We ran r²SCAN+U on triclinic Cs₃Mo₄O₁₆P₃ [P1, no. 1] (remark: without LO-TO splitting) and found that its highest optical phonon frequency at Γ is 1064 1/cm.